Simulation summary

r2SCAN+rVV10 predicts that an isolated Au adatom on strained Pt(111) (in-plane ε_xx = ε_yy = −3%) (remark: not checked against measurements; the adatom is partly embedded, or the surface buckles under it; probably depends on the cell's size; the program warned about an electronic state) has an E_a for hopping along the fast-diffusion direction of 0.150 eV.
r2SCAN+rVV10 predicts that one adsorbed O atom on an Mg(0001) substrate (remark: this method missed its lab check on barriers) has an E_a for hopping along the fast-diffusion direction of 0.898 eV.
rev-vdW-DF2 predicts that one Zn atom adsorbed on Si(111) with each topmost Si atom capped by a single F (remark: the same calculation in r2SCAN+rVV10 missed its lab check on barriers; an idealized termination) has an E_a for hopping along the fast-diffusion direction of 0.010 eV.
DFT-PBEsol predicts that one adsorbed N atom on an Ir(110) substrate (remark: the same calculation in r2SCAN+rVV10 missed its lab check on barriers) has an E_a for hopping along the fast-diffusion direction of 1.198 eV and an E_a for hopping along the second-fastest diffusion direction of 1.215 eV.
RPBE predicts that a single Ni adatom on Ru(0001) under 3% of biaxial tension (remark: not checked against measurements) has an E_a for hopping along the fast-diffusion direction of 0.357 eV.
RPBE predicts that Co/Pd(2 ML)/Mo(110) (single adatom, pseudomorphic film) (remark: not checked against measurements; probably depends on the cell's size; the added element's arrangement is assumed) has an E_a for hopping along the fast-diffusion direction of 0.613 eV and an activation energy for adatom exchange with a surface atom of 0.706 eV.
DFT-PBEsol gives one adsorbed Zn atom on an Au(111) substrate (remark: the same calculation in r2SCAN+rVV10 missed its lab check on barriers) an E_a for hopping along the fast-diffusion direction of 0.107 eV and an activation energy for adatom exchange with a surface atom of 0.720 eV.
rev-vdW-DF2 predicts that an isolated Cl adatom on the bare TaC(100) surface (remark: the same calculation in r2SCAN+rVV10 missed its lab check on barriers) has an E_a for hopping along the fast-diffusion direction of 0.468 eV.
DFT-PBEsol gives one adsorbed Ge atom on an Cu(111) substrate (remark: the same calculation in r2SCAN+rVV10 missed its lab check on barriers) an E_a for hopping along the fast-diffusion direction of 0.067 eV.
r2SCAN+rVV10 gives a single S adatom on Al(111) (remark: this method missed its lab check on barriers) an E_a for hopping along the fast-diffusion direction of 0.520 eV.
DFT-PBEsol gives one adsorbed Ti atom on an Nb(110) substrate (remark: the same calculation in r2SCAN+rVV10 missed its lab check on barriers; functionals disagree on its spin) an E_a for hopping along the fast-diffusion direction of 0.193 eV.
rev-vdW-DF2 gives a single Ir adatom on bare α-quartz SiO2(0001), closed by siloxane bridges (remark: the same calculation in r2SCAN+rVV10 missed its lab check on barriers) an E_a for hopping along the fast-diffusion direction of 1.114 eV.
rev-vdW-DF2 gives an isolated Au adatom on the bare ZrN(100) surface (remark: the same calculation in r2SCAN+rVV10 missed its lab check on barriers; the program warned about an electronic state) an E_a for hopping along the fast-diffusion direction of 0.068 eV.
DFT-PBEsol predicts that one Au adatom on graphene stretched biaxially by 1.5% (remark: the same calculation in r2SCAN+rVV10 missed its lab check on barriers) has an E_a for hopping along the fast-diffusion direction of 0.036 eV.
rev-vdW-DF2 gives an isolated Sn adatom on clean wurtzite ZnO(10-10) (remark: the same calculation in r2SCAN+rVV10 missed its lab check on barriers; the adatom is metastable, as it's lower once it enters or rearranges the surface; assumes that the spin changes freely along the path) an E_a for hopping along the fast-diffusion direction of 0.207 eV and an E_a for hopping along the second-fastest diffusion direction of 1.500 eV.
DFT-PBEsol gives an isolated Ti atom on a single WSe2 layer (remark: the same calculation in r2SCAN+rVV10 missed its lab check on barriers; a closer site of lower spin may have been missed) an E_a for hopping along the fast-diffusion direction of 0.558 eV.
HSE06//r2SCAN+rVV10 predicts that one chlorine atom adsorbed on a 1T-phase HfS2 monolayer (remark: the same calculation in r2SCAN+rVV10 missed its lab check on barriers) has an E_a for hopping along the fast-diffusion direction of 0.205 eV.
RPBE predicts that a single Pd adatom on Re(0001) (remark: the same calculation in r2SCAN+rVV10 missed its lab check on barriers) has an E_a for hopping along the fast-diffusion direction of 0.316 eV.
DFT-PBEsol gives a single Ru adatom on Ta(110) with 0.25 ML Ge substituted into the top layer (remark: not checked against measurements; probably depends on the cell's size; the clean slab's structure differs between functionals; the added element's arrangement is assumed) an E_a for hopping along the fast-diffusion direction of 1.225 eV.
DFT-PBEsol predicts that a lone Pt adatom on biaxially stretched single-layer MoS2 (3% tensile strain) (remark: the same calculation in r2SCAN+rVV10 missed its lab check on barriers) has an E_a for hopping along the fast-diffusion direction of 0.694 eV.
HSE06//r2SCAN+rVV10 gives a single N adatom on monolayer WS2 (remark: the same calculation in r2SCAN+rVV10 missed its lab check on barriers; it may desorb before it hops; the adatom is metastable, as it's lower once it enters or rearranges the surface; it may sink or react before it hops; the saddle lies beneath the surface) an E_a for hopping along the fast-diffusion direction of 1.450 eV.
DFT-PBEsol gives a single Rh adatom on monolayer MoSe2 (remark: the same calculation in r2SCAN+rVV10 missed its lab check on barriers) an E_a for hopping along the fast-diffusion direction of 0.967 eV.
r2SCAN+rVV10 predicts that one adsorbed Cl atom on an Pd(100) substrate (remark: this method missed its lab check on barriers; the slab's magnetism may be an artefact) has an E_a for hopping along the fast-diffusion direction of 0.202 eV.
rev-vdW-DF2 gives a single Cu adatom on Ge(100)-(2×1), with one H on each dimer atom (remark: the same calculation in r2SCAN+rVV10 missed its lab check on barriers; the adatom is metastable, as it's lower once it enters or rearranges the surface; it may sink or react before it hops) an E_a for hopping along the fast-diffusion direction of 0.621 eV and an E_a for hopping along the second-fastest diffusion direction of 0.816 eV.